First-principles data

With N12-SX, we obtain for SrTe₂ (I4/mcm, tetragonal) a computed band gap of 0.89 eV.
Calculations on Cs₂Hg₃Ge₂S₈ (P1̄, triclinic) with HSEsol yield a computed band gap of 2.84 eV.
With r2SCAN+rVV10, we obtain for ScNiSi₃(100) (Cmmm, orthorhombic) (7.6 Å film) a computed band gap of 0.00 eV.
Calculations on AlGeS₃ (P3̄1m, trigonal) with M06-SX yield a computed band gap of 2.97 eV.
With HSE06, we obtain for a (110)-cut slab of LaYInGa (about 8 Å thick, with Sn for the outermost In) a computed band gap of 0.00 eV.
Calculations on MnNiSe₃ (R3̄, rhombohedral) with LDA (remark: not the ground state) yield a computed band gap of 0.00 eV.
Calculations on VMo₄(100) (C2/m, monoclinic) (12.6 Å film) with LDA yield a computed band gap of 0.00 eV.
Calculations on CsRbI₂Cl₁₂ (R3̄m, rhombohedral) with DD-RSH-CAM yield a computed band gap of 4.04 eV.